crystal  symmetry  case  method  remark  ΔE_sub [eV]
L21 TiCu2Al  -  substitutional palladium on the copper site, substitution level 1/16  LDA  doubtful: it includes the strain energy of another functional's geometry  -1.10
Au2SnBi  P-6m2  substitutional lead on the bismuth site, substitution level 1/8  PET-OMat-S (machine-learned potential)  -  -0.14
chalcopyrite ZnSnAs2  I-42d  substitutional silicon on the arsenic site, substitution level 1/16  PBEsol  -  1.11
MgFeRhPt  F-43m  substitutional silver on the rhodium site, substitution level 1/8  r2SCAN  -  1.20
L12 ZrAl3  -  substitutional vanadium on the zirconium site, substitution level 1/8  LDA  doubtful  1.78
PdIn  Pm-3m  Bi substituting for Pd, 1 in 16  HSE06  -  3.33
Ru5Si3  Pbam  substitutional iron on the ruthenium site (next to 7 Ru and 6 Si), substitution level 1/20  AM05  doubtful: it includes the strain energy of another functional's geometry  0.43
permingeatite (Cu3SbSe4)  -  substitutional rhenium on the antimony site, substitution level 1/4  HSE06  doubtful: the run may have ended in a false, metastable or unconverged electronic or spin state  1.52
Al2MnWO8  Cmmm  substitutional cadmium on the aluminum site, substitution level 1/4  HSE06  doubtful: it includes the strain energy of another functional's geometry  8.15
HfGa2-type TiAl2  -  substitutional germanium on the aluminum site (next to 6 Al and 6 Ti), substitution level 1/16  HSE06  -  0.22
Ag2V3S6Te  P-62m  substitutional zinc on the silver site, substitution level 1/6  HSE06  -  -0.39
Li2TiTeO6  R3  substitutional manganese on the lithium site (3-fold site), substitution level 1/8  r2SCAN  -  1.54
Sr3Ta4O12  Im-3  substitutional zirconium on the strontium site, substitution level 1/6  vdW-DF2  doubtful: it includes the strain energy of another functional's geometry  4.27
Ba3Ti4O9  R-3m  Na substituting for Ba (12-fold site), 1 in 6  PBEsol  doubtful  1.49
MgPd3O6  Cmmm  Au substituting for Pd (6-fold site), 1 in 12  HSE06  doubtful: it includes the strain energy of another functional's geometry  2.53
MgAg2GeS4  Pmn21  Sb substituting for Ge, 1 in 4  PBEsol  -  1.48
Al8C3N4  R-3m  substitutional boron on the carbon site (6-fold site), substitution level 1/9  r2SCAN  -  -0.38
ZrS  P4/nmm  substitutional oxygen on the sulfur site, substitution level 1/16  SevenNet-l3i5 (machine-learned potential)  -  -1.71
PbCdSe2  R3m  substitutional antimony on the selenium site (3-fold site), substitution level 1/14  SCAN+rVV10  doubtful: it includes the strain energy of another functional's geometry  2.23
RhPdBi4  P4/mmm  substitutional lead on the bismuth site, substitution level 1/16  BEEF-vdW  doubtful: it includes the strain energy of another functional's geometry  0.28
Ta2WSe4Te2  P3m1  P substituting for Te (site 1 of 2), 1 in 8  LDA  doubtful: it includes the strain energy of another functional's geometry  0.12
NbRhCuIn  F-43m  substitutional vanadium on the niobium site, substitution level 1/8  r²SCAN+SOC  -  0.58
La2Pt3SnSi4  C222  substitutional lead on the silicon site (site 2 of 3), substitution level 1/12  MACE-MPA-0 (machine-learned potential)  -  1.96
KNbO3  P4mm  Na substituting for K, 1 in 8  HSE06  -  0.14